Calculated properties

amorphous Al2SiO5, reaction Si-O + NH3 → Si-NH2 + H-O of one molecule with one Si-O bond, at one 1.61 Å bond picked as typical, with the attacked Si bonded to 4 O, and the leaving O to 1 Si and 1 Al at an angle of 150° to the bond | r2SCAN+rVV10 (remark: barely checked against measurements; a learned potential made the glass; other bonds change too; probably about 0.2 eV too low, to judge by coupled cluster on molecules; the search is unsure in glasses with a metal; the highest of 2 saddles; the attacked bond doesn't fully break; a higher saddle may lie on the way) | transition-state energy (relative to the free gas and the empty glass): 2.43 eV
bare W(110), reaction [C4H7O]* + Hf(NMe2)4 → NMe2* + [C4H7O]Hf(NMe2)3* (Hf(NMe2)4 = tetrakis(dimethylamido)hafnium) at a full inhibitor layer of butanal (bound by butanal → C4H7O* + ½ H2; 4.0 per nm²), 1.48 nm² cell | optB88-vdW//r2SCAN+rVV10 (remark: not checked against measurements; from a constrained structure, not a true saddle) | transition-state energy (relative to the separated reactants): 3.26 eV | activation barrier (from the adsorbed state): 4.17 eV
amorphous TiO2 surface bearing 4.1 OH groups per nm², reaction MoCl5 → MoCl4* + Cl* at a full inhibitor layer of butanethiol (bound by BuSH + OH* → C4H9S* + H2O; 2.7 per nm²), less one molecule per cell,, lateral cell area: 1.46 nm² | optB88-vdW//r2SCAN+rVV10 (remark: not checked against measurements; from a constrained structure, not a true saddle; one patch of a glass that a learned potential made; the top may be a constrained point on the way into the layer) | transition-state energy (relative to the separated reactants): -0.57 eV | shift of the transition-state energy by the inhibitor (inhibited less uninhibited surface, each at its best site): 0.73 eV
amorphous SiO2 surface bearing 4.1 OH groups per nm², reaction O-[C3H9Si]* + SiH(NMe2)3 → O-SiH(NMe2)2* + [C3H9Si]NMe2 (SiH(NMe2)3 = tris(dimethylamino)silane) at a full inhibitor layer of (dimethylamino)trimethylsilane (bound by SiMe3(NMe2) + H* → SiC3H9* + C2H7N; 2.8 per nm²), lateral cell area: 1.45 nm² | HSE06-D3(BJ)//r2SCAN+rVV10 (remark: not checked against measurements; one patch of a glass that a learned potential made; the slab has a lower form) | transition-state energy (relative to the separated reactants): 2.25 eV | activation barrier (from the adsorbed state): 2.92 eV | reaction energy (from the separated reactants to the adsorbed products): 1.62 eV | reaction energy (from the separated reactants to the separated products): 0.01 eV